{"formula": "Li2HgPb5", "sg": "Cmcm, No. 63", "xc": "r2SCAN", "ΔHf [eV per atom]": -0.14}
{"formula": "C2H6N4O4PRb", "sg": "Fdd2, No. 43", "xc": "r²SCAN+rVV10", "ΔHf [eV per atom]": -1.00}